First-principles data

Measurements on BaNd2ZnO5 (I4/mcm) find a static permittivity of 22.6 (ceramic, at 8.9 GHz). We ran HSE06 on BaNd2ZnO5 (I4/mcm) and found that its static dielectric constant is 26.3.